Calculated properties

K3Bi2P3O12 [C2/c] was studied in r²SCAN, where its magnetic moment equals 0.00 μ_B/atom.
CoNi3Te8 [P2/m] was studied in r²SCAN (remark: the magnetic order is undecided), where its magnetic moment equals 0.00 μ_B/atom.
Within r²SCAN, ZrSr2Ge4O12 [P4/nbm] is found to have a magnetic moment of 0.00 μ_B/atom.
NiFeMnSi [F-43m] was studied in r²SCAN, where its magnetic moment equals 1.25 μ_B/atom.
Within r²SCAN+rVV10, V14SiCH3Se28 [P3] (remark: the magnetic order is undecided) is found to have a magnetic moment of 0.37 μ_B/atom.
NaTaO3 (sodium metatantalate) [R-3] was studied in r²SCAN, where its magnetic moment equals 0.00 μ_B/atom.
ZrGe2Si [Cmcm] was studied in r²SCAN, where its magnetic moment equals 0.00 μ_B/atom.
Within HSE, CaSiN2 (calcium silicon nitride) [Pca2_1] is found to have a magnetic moment of 0.00 μ_B/atom.
GaTe (gallium monotelluride) [R3m] was studied in HSE06+D3, where its magnetic moment equals 0.00 μ_B/atom.
Within r²SCAN, In2Ca3P4 [C2/c] is found to have a magnetic moment of 0.00 μ_B/atom.
Within r²SCAN, AlAu [P2_12_12_1] is found to have a magnetic moment of 0.00 μ_B/atom.
Within r²SCAN, V4GaSiC2 [P-6m2] is found to have a magnetic moment of 0.00 μ_B/atom.
Zr2NbCTe [Cmcm] was studied in GGA-PBEsol, where its magnetic moment equals 0.00 μ_B/atom.
Ru2AcGe2 [I4/mmm] was studied in GGA-PBEsol, where its magnetic moment equals 0.00 μ_B/atom.
Ca2GeSiN4 [I-4] was studied in HSE, where its magnetic moment equals 0.00 μ_B/atom.
Within r²SCAN+rVV10, Ac4Pd2ThTe8 [I-4] is found to have a magnetic moment of 0.00 μ_B/atom.